4H-carborundum, niobium-on-silicon substitution, 4H polytype, charge 0, spin 1/2, on the quasi-cubic site of Si, about C1 symmetry, nucleus: C with 3 Si at 1.86 to 1.87 Å and 1 Nb at 2.12 Å, 2.12 Å from the atom with the most spin by r²SCAN on HSE06 geometries (remark: not fully relaxed; in a test radical the isotropic part was over 25% off the all-electron value) => isotropic ¹³C hyperfine coupling a -10.6 MHz, axial ¹³C hyperfine coupling b (A∥ = a + 2b) 1.10 MHz
cubic diamond (carbon), silver substitutional, charge -2, spin 1/2, about Cs symmetry, nucleus: C with 3 C at 1.48 to 1.49 Å and 1 Ag at 1.91 Å, with the most spin by PBEsol on HSE06 geometries => isotropic ¹³C hyperfine coupling a 37.2 MHz, axial ¹³C hyperfine coupling b (A∥ = a + 2b) 36.5 MHz, net spin on the atom (in its Voronoi cell) 0.291 electrons